Computed values

We ran DD-PBE0 on HSE06 geometries on La on Zr's site next to N on O's site in monoclinic ZrO2 (P21/c) (charge +3, spin 1/2, on the O site with 3 Zr at a mean 2.09 Å, about C1 symmetry, nucleus: O with 4 Zr at 2.11 to 2.29 Å, 2.56 Å from the atom with the most spin) and found that its ¹⁷O Fermi contact term is -9.21 MHz, its A_dip(¹⁷O) (A∥ = A_iso + 2A_dip) is -2.99 MHz, its ¹⁷O quadrupolar coupling constant CQ is -0.89 MHz and its N↑ − N↓ in the atom's Voronoi cell is 0.017 electrons.
When W on Hf's site in HfO2 (Pca21) (charge -2, spin 1, about C1 symmetry, nucleus: O with 3 Hf at 2.12 to 2.24 Å and 1 W at 2.20 Å, 2.2 Å from the atom with the most spin) is calculated with r²SCAN on HSE06 geometries (remark: this charge is never the stable one; the electron may be partly the host's own; in a test radical the isotropic part was over 25% off the all-electron value), the ¹⁷O Fermi contact term is -9.07 MHz and the A_dip(¹⁷O) (A∥ = A_iso + 2A_dip) is 2.08 MHz.
We ran HSE06 on Ge on Al's site next to N on O's site in alpha-Al2O3 (R-3c) (charge +1, spin 1/2, about C1 symmetry, nucleus: O with 3 Al at 1.89 to 2.01 Å and 1 Ge at 1.96 Å, 2.69 Å from the atom with the most spin) and found that its ¹⁷O Fermi contact term is -2.70 MHz, its A_dip(¹⁷O) (A∥ = A_iso + 2A_dip) is -3.66 MHz, its ¹⁷O quadrupolar coupling constant CQ is 2.90 MHz, its η is 0.69, its N↑ − N↓ in the atom's Voronoi cell is 0.018 electrons and its p-orbital spin population in the atom's PAW sphere is 0.016 electrons.